Simulation summary

Calculations on MgAl3ZrN5 (R3m, no. 160) with DFT (r2SCAN) yield a bulk modulus B0 of 194 GPa.
Calculations on Be4TeO7 (P63mc) with DFT (r2SCAN) yield a ΔHf of -2.4 eV/atom.
Calculations on Pd4Ag3Cd (I4/mmm) with DFT (PBEsol) yield a volume per atom of 16 Å3/atom.
With r²SCAN+rVV10, we obtain for the (001) facet of diindium pentatelluride(I) a surface formation energy of 0.2 J/m2.